{"formula": "α-PdCl2(110)", "case": "reaction Pd* + Cl* + HBr(g) → PdBr* + HCl(g) at a top Pd atom (originally bonded to 4 Cl), 1.55 nm² cell", "xc": "rev-vdW-DF2//r2SCAN+rVV10", "remark": "not checked against measurements", "reaction energy of ligand uptake [eV]": -0.26}
{"formula": "pristine bixbyite Y₂O₃(111) surface", "case": "reaction Y(SCH3)2* + CH3SH(g) → Y(SCH3)3* + H* (on O) at a top Y atom (originally bonded to 5 O), periodic surface cell, 1.94 nm² in area", "xc": "rev-vdW-DF2//r2SCAN+rVV10", "remark": "not checked against measurements; a state may be metastable", "reaction energy of ligand uptake [eV]": -1.32}
{"formula": "InF₃ surface with (011̄2) orientation", "case": "reaction In(OiPr)2* + F* + iPrOH(g) → In(OiPr)3* + HF(g) at a top In atom (originally bonded to 6 F), periodic surface cell, 1.17 nm² in area", "xc": "ωB97M-V//r2SCAN+rVV10", "remark": "not checked against measurements; a state may be metastable", "reaction energy of ligand uptake [eV]": 0.52}
{"formula": "six-coordinate site of α-AlF₃(011̄2)", "case": "reaction Al(acnac)2* + F* + Hacnac(g) → Al(acnac)3* + HF(g) (acnac = 4-iminopent-2-en-2-olate) at a top Al atom (originally bonded to 6 F), periodic surface cell, 1.92 nm² in area", "xc": "RPBE//r2SCAN+rVV10", "remark": "not checked against measurements; a state may be metastable; crowded by its periodic images", "reaction energy of ligand uptake [eV]": 2.89}
{"formula": "bare a-Al₂O₃ slab", "case": "reaction AlCl3(CO)* + CO(g) → AlCl3(CO)2* at a top Al atom (originally bonded to 3 O), periodic surface cell, 1.11 nm² in area", "xc": "HSE06-D3(BJ)//r2SCAN+rVV10", "remark": "not checked against measurements; a state may be metastable; one patch of a glass that a learned potential made", "reaction energy of ligand uptake [eV]": 0.30}
{"formula": "CuBr(110)", "case": "reaction Cu* + TMEDA(g) → Cu(TMEDA)* (TMEDA = tetramethylethylenediamine) at a top Cu atom (originally bonded to 3 Br), 1.78 nm² cell", "xc": "RPBE//r2SCAN+rVV10", "remark": "not checked against measurements; the whole slab distorted, so it may not be the real surface", "reaction energy of ligand uptake [eV]": 0.06}
{"formula": "SnF₄ surface with (001) orientation", "case": "reaction Sn* + F* + Htfac(g) → Sn(tfac)* + HF(g) (tfac = trifluoroacetylacetonate) at a top Sn atom (originally bonded to 6 F), periodic surface cell, 1.65 nm² in area", "xc": "r2SCAN+rVV10", "remark": "not checked against measurements", "reaction energy of ligand uptake [eV]": -0.28}
{"formula": "CdF₂ surface with (111) orientation", "case": "reaction Cd* + F* + Si(CH3)3(OCH3)(g) → Cd(OCH3)* + SiF(CH3)3(g) at a top Cd atom (originally bonded to 7 F), periodic surface cell, 1.50 nm² in area", "xc": "HSE06-D3(BJ)//r2SCAN+rVV10", "remark": "not checked against measurements; a state may be metastable", "reaction energy of ligand uptake [eV]": -0.26}
{"formula": "ScF₃ (100) facet at its site of sixfold coordination", "case": "reaction Sc* + TMEDA(g) → Sc(TMEDA)* (TMEDA = tetramethylethylenediamine) at a top Sc atom (originally bonded to 6 F), periodic surface cell, 1.62 nm² in area", "xc": "ωB97M-V//r2SCAN+rVV10", "remark": "not checked against measurements", "reaction energy of ligand uptake [eV]": -2.69}
{"formula": "MgCl₂ surface with (101̄4) orientation", "case": "reaction Mg* + SMe2(g) → Mg(SMe2)* at a top Mg atom (originally bonded to 5 Cl), periodic surface cell, 1.56 nm² in area", "xc": "rev-vdW-DF2//r2SCAN+rVV10", "remark": "not checked against measurements", "reaction energy of ligand uptake [eV]": -0.84}
{"formula": "ZnF₂ surface with (110) orientation", "case": "reaction Zn* + NMe3(g) → Zn(NMe3)* at a top Zn atom (originally bonded to 5 F), periodic surface cell, 1.65 nm² in area", "xc": "r2SCAN+rVV10", "remark": "not checked against measurements", "reaction energy of ligand uptake [eV]": -1.75}